zircon (ZrSiO₄), F–P defect pair (F(O)–P(Si)), charge +1, spin 1/2, about Cs symmetry, nucleus: O with 1 P at 1.54 Å and 2 Zr at 2.22 to 2.41 Å, 1.54 Å from the atom with the most spin, mean of 2 alike | HSE06 (remark: this charge is never the stable one) | net p spin on the atom (in its PAW sphere) 0.071 electrons
diamond cubic Si [Fd-3m], Al–B defect pair (Al(Si)–B(Si)), net spin 1 μB at charge -1 and 0 μB at charge -2 | HSE06 (remark: the pair isn't bound at some charges; from an extrapolated curve; such values missed their lab check) | relaxation energy (charge -1, from the geometry of charge -2) 0.12 eV | Huang Rhys factor (charge -1, from the geometry of charge -2) 3.7
amorphous phase of As₂Se₃, one CO molecule | PBE0-D3(BJ) on r2SCAN+rVV10 geometries (remark: not checked against measurements; a learned potential made the glass) | solution energy at the lowest site (from the free gas, negative if bound, median over 5 cells) -0.22 eV
bare (10-10) surface of wurtzite ZnO, ligand transfer O* + SiF4 → O-SiF3* + F*, which hands F to a top Zn atom (originally bonded to 3 O), 1.34 nm² cell | r2SCAN+rVV10 (remark: not checked against measurements; a higher saddle may lie on the way; the saddle covers only a later part of the step; the saddle covers only part of the step) | reverse barrier 0.02 eV
periodic (111) heterostructure of alternating BaTiO₃ and BaZrO₃ perovskite layers, 3 and 1 cation planes in turn, stress-free, space group Cm, pseudocubic axes a ≤ b ≤ c | r2SCAN+rVV10 (remark: not checked against measurements; functionals give different space groups; the cell is polar, so this may be a frozen ferroelectric's response) | ionic polarization from formal charges 14.9 μC/cm²
Si substituting for C close to the interface between SiO₂ and 4H-SiC(1-100), 2.1 Å into the 4H-SiC from interface 2, at a site bonded to 4 Si | TASK (remark: one site in one model; includes a wider rearrangement of the stack; its depth differs with its charge; the same calculation in HSE06 missed its lab check) | effective correlation energy U (charge +2) 0.74 eV | effective correlation energy U (charge +1) -0.19 eV
rhombohedral LaAlO₃ [R-3c], Mg–N defect pair (Mg(Al)–N(O)), charge +2, C1 symmetry, further mode above the host's phonon bands: the 3rd highest of 3, largest on an O with 2 Al and 3 La as neighbours | r²SCAN | harmonic wavenumber 809 cm-1
amorphous phase of Hf₂Si₂O₅N₂, reaction Hf-O + NH3 → Hf-NH2 + H-O of one molecule with one Hf-O bond, at one 2.03 Å bond picked as typical, with the attacked Hf bonded to 5 O and 1 N, and the leaving O to 1 Si and 2 Hf at angles of 84° and 131° to the bond | r2SCAN+rVV10 (remark: not checked against measurements; a learned potential made the glass; other bonds change too; the search is unsure in glasses with a metal) | energy of the molecule beside the bond before it reacts (relative to the free gas and the empty glass) 0.11 eV
amorphous phase of In-Ga-Zn-O with 5:1:6 cation stoichiometry, O atom (neighbours Zn at 2.00 Å (which has 4 O), Zn at 2.03 Å (4 O), In at 2.18 Å (6 O), In at 2.40 Å (6 O)), defect-free, quenched sample 6, 1 eV broadening, energy scale calibrated to ZnO's measured peak | LAK with a full core hole on r2SCAN geometries (remark: such values missed their lab check; a learned potential made the glass) | onset of the O K-edge absorption (where the cross-section reaches 0.25 Mb) 531.58 eV | centroid of the O K-edge absorption (over 528 to 548 eV) 538.01 eV | peak energy of the O K-edge absorption (1st of 3 peaks) 533.4 eV | peak energy of the O K-edge absorption (2nd of 3 peaks) 537.3 eV | peak energy of the O K-edge absorption (3rd of 3 peaks) 545.3 eV
hydroxylated α-cristobalite SiO₂(101) (single silanols, 4.9 OH/nm²), band of the O-H stretch of hydrogen-bonded OH bonded to Si (the lower in wavenumber of 2 such; one mode per cell) at the reacting site after the step O-H* + RuCpEt(CO)2 → O-Ru(C5H5)(CO)2* + C2H6, 1.6 nm² cell | rev-vdW-DF2 (remark: such values missed their lab check in r2SCAN+rVV10; the product may have lower forms) | harmonic wavenumber 3304 cm-1
a shorted capacitor of polar (Pca21) ZrO2 (111) between Pd(111) electrodes, 6 cation planes thick, fcc Pd strained to fit the film, abrupt single-domain model, polarization counted from cubic fluorite | TASK on r2SCAN+rVV10 geometries (remark: not checked against measurements) | out-of-plane electric field in the film (negative if it opposes the polarization) -1.1 MV/cm
tungsten carbide (WC) [P-6m2], Ga interstitial (Gaᵢ) | RPBE on r2SCAN geometries (remark: not checked against measurements) | solution energy (against bulk Ga) 8.16 eV
gas-phase protolysis SiH(N(CH3)2)3 + CH3OH → Si(N(CH3)2)3(OCH3) + H2 | transition-state theory with Eckart tunneling on ωB97M-V//ωB97X-D3(BJ) (remark: this method missed its lab check on rates) | log10 of the reaction probability per collision (100 °C, high-pressure limit) -23.3 | log10 of the reaction probability per collision (200 °C, high-pressure limit) -19.7 | log10 of the reaction probability per collision (300 °C, high-pressure limit) -17.2 | log10 of the reaction probability per collision (400 °C, high-pressure limit) -15.5
indium aluminum phosphide (InAl₃P₄) [P-43m], K interstitial (Kᵢ), an ordered alloy | r²SCAN (remark: this charge state isn't settled) | Bader charge of the K atom (defect charge -1) 0.72 e
N on Si's site with added H near the interface of nitrided SiO2 on Si(001), 4.2 Å into the Si from interface 1 | HISS (remark: one site in one model; shallow levels aren't counted) | stable charge across the gap of Si 0.00 e
zirconium boride (ZrB₂) [P6/mmm], AlB2-type structure, in tension along [10-10], other stresses relaxed | r²SCAN | transverse strain (along [-12-10], at 12.5% tensile strain) -1.1 %